We ran DSH on the neutral titanium vacancy (V_{Ti}) in Na2 O6 Te1 Ti1 (#146) (40-site supercell) and found that its calculated gap between filled and empty levels is 0.000 eV, its net spin moment of the cell is 4 μB and its largest spin moment on one atom is 0.753 μB.